{"compound": "Ga2 Sr3", "space_group": "P4/mbm, #127", "method": "DFT (r2SCAN)", "Ga–Ga nearest-neighbor distance [angstrom]": 2.48, "shortest Sr–Ga bond length [angstrom]": 3.42}
{"compound": "S1 Sb1 Sc4 Se2", "space_group": "P2/m, #10", "method": "DFT (r2SCAN)", "ε1 at 633 nm": 0.81, "imaginary part of the dielectric function at 633 nm": 6.6}
{"compound": "C3H5N2O4PZn", "space_group": "P21/c", "method": "r2SCAN+rVV10", "volume [Å^3/atom]": 10.3}
{"compound": "Cl5 K1 Tc1", "space_group": "P-1, #2", "method": "hybrid DFT (HSE06)", "theoretical smallest direct gap [eV]": 2.33}
{"compound": "Co5 Ni4", "space_group": "I4/mmm, #139", "method": "DFT (r2SCAN)", "E_form [eV atom⁻¹]": 0.00}
{"compound": "Ga2 Hf1 Mg1 O6", "space_group": "R3, #146", "method": "DFT (r2SCAN)", "band gap pressure coefficient [meV/GPa]": 55.4, "theoretical dE_g/d ln V [eV]": -10.3, "theoretical logarithmic volume derivative of the minimum direct bandgap [eV]": -10.3, "K [GPa]": 186}
{"compound": "La3RhSn5", "space_group": "P-62m", "method": "DFT (r2SCAN)", "Sn 5s orbital occupancy per atom": 1.4, "band center ε_5s − EF of occupied Sn states [eV]": -7.39, "Sn 5p orbital occupancy per atom": 2.6, "band center ε_5p − EF of occupied Sn states [eV]": -2.73}
{"compound": "Ag1 Au1 La1 Y1", "space_group": "Amm2, #38", "method": "DFT (r2SCAN)", "La 5d orbital occupancy per atom": 2.4, "band center ε_5d − EF of occupied La states [eV]": -2.05, "La 4f orbital occupancy per atom": 0.2, "band center ε_4f − EF of occupied La states [eV]": -1.93, "Y 4d orbital occupancy per atom": 2.0, "band center ε_4d − EF of occupied Y states [eV]": -1.92}